Calculated properties

| Crystal | Space group | Method | Modulus of elasticity in shear [GPa] | Elastic modulus (E) [GPa] |
|---|---|---|---|---|
| orthorhombic perovskite barium lead oxide | - | PBE | 38.5 | 102 |
| orthorhombic B4 Ti1 | #71 | PBE | 188.8 | 442 |
| orthorhombic P1 V1 Zr1 | #62 | PBE | 108 | 269 |
| orthorhombic Ba1 Hf1 Se3 | #62 | r2SCAN | 33 | 84 |